Computed values

Formula, Space group, System, Method, Remark, Result
CaCd2C3N6, C2/m, -, DFT (r2SCAN), -, calculated Eg^dir 3.214 eV
Al3Ag, Pm-3m, -, EAM (force field), -, volume per atom 16.7 Å³/atom
HfZrN2, I41/amd, -, DFT-PBEsol, -, average DOS within approximately ±0.2 eV of the Fermi level 0.299 states/eV per atom
2H-WTe2, -, "W_Te^{×} center, biaxial ε∥ = +2.4% on (0001), 24 atoms/cell", DFT-PBE, doubtful, net μ_spin per cell 0.123 μ_B; maximum local spin moment 0.037 μ_B
MgZnO2(110) surface, P4/mmm, film 12.6 angstroms in thickness, DFT-PBEsol, -, ionization potential 4.44 eV
Pd2Pt4Ge3, Amm2, -, PET-OMat-S (machine-learned potential), -, bulk modulus 169 GPa
CdHg2Zn2Te5(010) surface, Cm, film 8.8 angstroms in thickness, DFT (LDA), -, CBM depth below vacuum 4.08 eV
Ce3HfO8, Pm-3m, -, HSE03, -, calculated energy gap 3.18 eV